Q: What does LAK on r2SCAN geometries give for an In atom (neighbours O at 2.03, 2.08, 2.10 and 2.44 Å; H at 1.78 Å; nearest metal Zn at 2.90 Å; 1.78 Å from the defect) at an O vacancy holding one H (charge +1; as H on metal; the missing O was bonded to 1 In, 1 Ga and 1 Zn; nearest metals Zn at 1.8 Å, Ga at 2.2 Å, In at 2.2 Å, Ga at 3.2 Å and Zn at 3.7 Å) in low-density amorphous InGaZnO₄ (4.75 g/cm³) (remark: such values missed their lab check, which had only other elements; a learned potential made the glass)?
A: The ¹¹⁵In NMR quadrupolar coupling parameter C_Q is -231 MHz and the η_Q is 0.52.